Computed values

[rev-vdW-DF2] adsorbed SiBrCl₃ on the silicon-terminated (210) surface of HfSi (indexed with b < c < a): shortest bond from adsorbate Br to surface Hf = 2.88 Å, longest Cl-Si bond length within the adsorbate = 2.04 Å, Si-Br bond length within the adsorbate = 2.27 Å
[r2SCAN+rVV10] atomic Br adsorbed on hydroxylated monoclinic HfO2(-111), with 2.3 terminal OH and 2.3 bridging OH per nm², coverage 0.76 per nm²: shortest bond from adsorbate Br to surface Hf = 2.81 Å, shortest hydrogen bond (O-H···Br, from the surface's H to the acceptor) = 2.44 Å